TiW₃ (No. 71) by DFT-PBEsol => softest optical mode frequency at q = 0 (negative if unstable) 144.4 cm⁻¹
LaTiAs (P4/nmm) by DFT-PBEsol => softest optical mode frequency at q = 0 (negative if unstable) 85.16 cm⁻¹, ρ_ab (phonon-limited, 300 K) 30.78 micro-ohm cm, c-axis ρ_e-ph at 300 K 78.99 micro-ohm cm, electron-phonon coupling parameter 0.257, electron mean free path λ (300 K) 5.531 nm